DFT results

formula	space group	case	functional	remark	result
CaScAu4	P4/mmm	-	WC	-	density of states N(E) averaged over approximately EF ± 0.2 eV 0.466 states/eV per atom
VPd4Cu3	Pmma	Nb substituting for V, 1 in 4	DFT-PBEsol	doubtful	substitution energy E_sub -0.49 eV
SrAgCu2	R3m	-	PET-MAD-S 1.6 (machine-learned potential)	-	enthalpy of formation -0.07 eV/atom
Ru2NiAl3	P4/mmm	(110) surface, 4.2 Å film	MGGAC	-	workfunction 4.82 eV